DFT results

Q: What does r2SCAN+rVV10 with the gap of HSE06, with independent particles give for orthorhombic zinc tin nitride (Pna2₁)?
A: The imaginary refractive index k of the film at 193 nm is 1.03 and the refractive index n of the film at 193 nm is 2.39.

Task: estimate the r²SCAN result for Ge₃Te₄ (R3̄m).
Answer: v_F (rms) 6.05 10⁵ m/s, ħω_p,a 4.73 eV, ω_p,b 4.73 eV and ħω_p,c 3.90 eV

Q: What does HSE give for Li2HgSiSe4 (I-42m)?
A: The calculated minimum direct band gap is 2.30 eV.

Q: What does r2SCAN+rVV10 give for the (121) surface of BeVF4 (Cmcm)?
A: The E_surf is 0.83 J m-2.

Q: What does r2SCAN+U give for delafossite silver iron oxide (R3̄m)?
A: The net spin moment is 0.00 μB/atom.

Q: What does r²SCAN give for wurtzite lithium fluoride?
A: The incompressibility is 58 GPa.
Experimentally, LiF (phase not stated) has a bulk modulus of 69.8 GPa (295 K, cubic, from single-crystal elastic constants).

Task: estimate the r2SCAN+rVV10 result for Bi₉Sb₄As₃ (R3̄m).
Answer: lowest plasma frequency ω_p along any direction 3.20 eV, maximum plasma frequency over all directions 3.38 eV, ħω_p,a 3.38 eV, ω_p,b 3.38 eV, ħω_p,c 3.20 eV and v_F (rms) 7.27 10⁵ m/s

Task: estimate the r2SCAN+U result for La₂MnO₄ (P4₂/ncm).
Answer: maximum atomic magnetic moment μ_max 4.02 μ_B, magnetisation μ_0M 0.00 T and magnetic energy difference ΔE = E_other − E_FM (lowest-energy other order) -63 meV per magnetic atom

Task: estimate the r²SCAN result for LiAlGe₂Si₅As₂ (P3m1).
Answer: calculated bandgap 0.10 eV

Task: estimate the r²SCAN result for Tl2GaAlTe4 (I-42m).
Answer: net spin moment 0.00 μB/atom

Q: What does r2SCAN, from the Fermi surface give for A15 Mo₃Ge?
A: The ⟨ħω_p⟩ is 5.77 eV.

Task: estimate the r²SCAN result for BiSn₄PTe₄ (Cm).
Answer: crystal density 6.54 g/cm³ and cohesion energy 2.96 eV/atom